r2SCAN+rVV10 gives a (10-1)-oriented ordered CuIn0.5Al0.5Se0.5S1.5 surface (P1) a surface energy per unit area of 0.66 J/m^2.